| Compound | System | Method | Remark | Result |
|---|---|---|---|---|
| hydroxylated monoclinic HfO2(001), with 7.6 bridging OH per nm² | O atom (bonded to C, and to Hf of the surface) of intact adsorbed HCOOH, coverage 0.95 per nm² | r²SCAN on r²SCAN+rVV10 geometries | at best metastable, as a reacted form is lower | Bader effective charge of oxygen in the ground state -1.24 e; Q_Bader of O (final state, incl. core-hole charge) -0.71 e; Bader electrons gained by the adsorbate upon core-hole creation (overestimates the charge transfer) 0.14 |
| amorphous SiOC (9 at.% C, no H, modeled as Si42C10O64) | reaction Si-O + HBr → Si-Br + H-O of one molecule with one Si-O bond, at one 1.63 Å bond picked as typical, with the attacked Si bonded to 4 O, and the leaving O to 2 Si at an angle of 134° to the bond, before the molecule comes | r²SCAN+rVV10 | the glass is a bond-switching model | q_Bader(attacked Si) 3.26 e; Bader charge of the leaving oxygen -1.63 e |
| OH-saturated 4H-SiC(0001), each outermost Si carrying one OH | ordered monolayer of the silanetriol C10H7F17O3Si (O-H* + R-Si(OH)3 → O-Si(OH)2R* + H2O, R = 1H,1H,2H,2H-perfluorodecyl) | r²SCAN+rVV10 on rev-vdW-DF2 geometries | not checked against measurements; on the hexagonally stacked one of this polytype's two terraces; the silanes aren't cross-linked; a small difference, which magnifies errors; at one density or more, the reference surface relaxed to a lower form | reaction energy per additional molecule as coverage goes from 2.44 to 3.05 nm⁻² (negative if favourable) -0.6 eV; reaction energy per additional molecule as coverage goes from 3.05 to 3.49 nm⁻² (negative if favourable) -1.2 eV |
| Si(110), with one H on each top Si atom | etch step OH(g) → OH (on the site's own Si and its neighbour Si), with the surface's Si-Si parted (the first reaction of OH• near the Si-Si back bond of (*Si)(*SiH)2Si(OH)), 1.25 nm² cell | HSE06-D3(BJ)//r²SCAN+rVV10 with a CCSD(T) cluster correction | not checked against measurements | ΔE_rxn (separated reactants → product) -1.89 eV |
| hydroxylated α-cristobalite SiO2(101) (single silanols, 4.9 OH/nm²) | band of the bend of OH bonded to Si (the lower in wavenumber of 2 such; one mode per cell) at the reacting site after the step O-SiMe3* + SiH(NMe2)3 → O-SiH(NMe2)2* + SiMe3(NMe2) (earlier: SiMe3(NMe2) binds at O-H and loses NMe2 as HNMe2), 1.6 nm² cell | r²SCAN+rVV10 | not checked against measurements; the product may have lower forms | integrated IR absorption intensity per cell, polarised along the surface normal 27 km/mol |
| polar orthorhombic (Pca21) HfO2 with Gd on 6.25% of the cation sites and compensating vacancies on 1.56% of the O sites | (001) film at 0% biaxial strain, one quasi-random Hf30Gd2O63 cell, uniform polarization reversal with oxygen crossing the cation planes, through Pbcm | DFT-PBEsol | the same calculation in r2SCAN+rVV10 missed its lab check; real films switch at far lower fields | forward intrinsic coercive field (maximum-slope estimate from the switching path) 18.6 MV/cm; intrinsic E_c from the steepest slope of the path (backward) 18.5 MV/cm |
| bare Ge(111), with adatoms and rest atoms (2×2) | recoil ejection of Ge from the surface, kick along the outward normal to the Ge atom, which has 4 Ge-Ge bonds to the surface and is outermost, 1.66 nm² cell at 0 K, one trajectory after a recoil of 5.939 eV | r²SCAN molecular dynamics | - | Ge restoring force (t = 14.58 fs) 2.60 eV/Å; Ge restoring force (t = 27.55 fs) 2.68 eV/Å; Ge restoring force (t = 46.01 fs) 2.16 eV/Å; Ge restoring force (t = 69.19 fs) 1.48 eV/Å; Ge restoring force (t = 93.47 fs) 1.04 eV/Å; Ge restoring force (t = 128.84 fs) 0.40 eV/Å |
| adsorbate-free Ag(111) | etch step ClF3(g) → ClF2 (on 3 Ag) + F (on 3 Ag) (ClF3 breaking its Cl-F bond), 1.15 nm² cell | r²SCAN+rVV10 | not checked against measurements; no saddle was found | activation energy from the initial state 0.00 eV |
| amorphous HfO2 film on amorphous InGaZnO4 | Hf atom (bonded to 5 O at 2.05 to 2.12 Å; 2.1 Å from the defect's centre; 1.3 Å into the amorphous HfO2 from the interface) at an O vacancy (charge 0; 1.8 Å into the amorphous HfO2 from the interface) in a stack | r²SCAN ΔSCF on HSE06 geometries | atoms' shifts narrowly missed their lab check; one small model of the interface; this charge may be bound only by the small cell; the frozen core made Hf's shifts 21% too large in test molecules | Hf 4f binding energy shift with respect to the same atom without the defect -0.59 eV |
| amorphous In-Ga-Zn oxide (In:Ga:Zn = 5:1:3) | O atom (bonded to 2 In, 1 Ga and 1 Zn; 3.72 Å from the defect) at an O vacancy (charge +2; the missing O was bonded to 2 In and 2 Zn; nearest metals In at 2.3 Å, In at 2.5 Å, Zn at 2.5 Å, Zn at 2.7 Å and Zn at 2.8 Å) | HSE06 on r²SCAN geometries | such values missed their lab check; a learned potential made the glass; includes a lasting rearrangement of the glass; the sign means little, as η is near 1 | ¹⁷O quadrupolar coupling constant C_Q -1.19 MHz |
| hydroxylated hexagonal La2O3(0001), with 10.0 OH per nm² | surface O atom (bonded to O and 3 La; 2.7 Å below the adsorbate-free surface's top heavy atom) beside reacted XeF2 (split into Xe (with no bond to the surface) and 2 × F (on La)), coverage 0.83 per nm² | r²SCAN ΔSCF on r²SCAN+rVV10 geometries | its lab check passed, but had no case like this; one of several forms of this termination; the surface is metastable, as it has a lower form; the substrate's O line converged slowly; other products may be lower | initial-state contribution to the O 1s core-level shift relative to the substrate peak 2.46 eV |
| amorphous InGaZnO4 with a surface OH concentration of 6.9 per nm² | reaction O-SiH2Cl* + H2O → O-SiH2(OH)* + HCl (co-reactant's ligand exchange; following O-H* + SiH2Cl2 → O-SiH2Cl* + HCl; the grafted Si is bonded to one O of the surface), 1.16 nm² cell | HSE06-D3(BJ)//r²SCAN+rVV10 | r2SCAN+rVV10 missed its lab check on barriers; one patch of a glass that a learned potential made; other bonds change too; the saddle covers only part of the step | activation energy with respect to the adsorbed reactant 1.20 eV; transition-state energy relative to the separated reactants 0.47 eV; reverse activation barrier with an intermediate as starting state 1.10 eV |
| non-polar orthorhombic (Pbcn) ZrO2 with N on 3.12% of the anion sites and Cl on 3.12% of the anion sites | stress-free, Zr32O60N2Cl2 cell | DFT (r2SCAN) | not checked against measurements | total energy relative to the ferroelectric orthorhombic phase (Pca21) 28.3 meV per formula unit |
| elementary step CHNH2* → CNH2* + H* on the Al/Cu-terminated θ-CuAl2(101) surface | - | harmonic transition-state theory on rev-vdW-DF2 | this method missed its lab check on barriers | log10(k_f/s⁻¹) at 200 °C 2.7; log10(k_f/s⁻¹) at 300 °C 4.7; log10(k_f/s⁻¹) at 400 °C 6.2; log10 of the reverse rate coefficient in s⁻¹ per surface site at 300 °C, for unit coverages of the reacting species 7.4 |
| oxygen-doped cubic BN (space group F-43m), 6.25% N-site substitution, 5.3×10²¹ cm⁻³ | periodic array of neutral dopants, at the undoped r2SCAN lattice, no spin-orbit coupling | TASK on r²SCAN geometries | not checked against measurements | E(lowest split CBM level, doped) − E_CBM(undoped) -1.133 eV; lowest-sublevel spectral weight of the split conduction band minimum (CBM) 32 %; E(2nd-lowest split CBM level, doped) − E_CBM(undoped) 0.207 eV; spectral weight of the second-lowest CBM-derived level 66 % |
| amorphous Ga2O3 (a-Ga2O3) | metal atom (of those within 4 Å) whose 1s level changes most at interstitial H (charge +1) | DFT (r2SCAN) | such values missed their lab check; a learned potential made the glass; some sites include a lasting rearrangement of the glass | gallium-71 quadrupolar coupling magnitude C_Q averaged across 31 sites where the atom is gallium 17.6 MHz; minimum magnitude of C_Q(⁷¹Ga) over 31 such Ga sites 5.8 MHz; ⁷¹Ga nuclear quadrupole coupling constant C_Q (largest absolute value, 31 sites with Ga in that position) 32.3 MHz; 1σ spread in the absolute ⁷¹Ga quadrupole coupling constant C_Q across 31 sites where the atom is Ga 7.2 MHz; mean abs. C_Q(⁷¹Ga), 14 GaO_4 sites 21.1 MHz; mean abs. C_Q(⁷¹Ga), 14 GaO_5 sites 15.8 MHz |